Computed values

According to r²SCAN, without spin-orbit coupling, averaged at 300 K, over all directions, LiBaSr2Sc2GaAs2O5 (space group I-4m2) has an average hole effective mass of 0.65 m_e.